DFT results

DFT (r2SCAN) run on Mn at the Σ7 (321)[-111] symmetric tilt grain boundary in bcc Mo, Mo substitutional site, 0.8 Å off the boundary plane, 1 solute/0.93 nm² (remark: this method missed its lab check) finished: segregation energy from a substitutional site in bulk Mo (negative if bound) = -0.15 eV